NS [P21/c, No. 14] / r²SCAN+D3(BJ) (remark: doubtful: a label or description may not fit the structure that was computed) / min. optical phonon freq. at Γ (imag. as negative) 84.90 cm⁻¹
Ba4Cd2Sb3P [Cm, No. 8], at the lattice parameters of Ba4Zn2Sb3P / r²SCAN+rVV10 / computed minimum vertical band gap 0.724 eV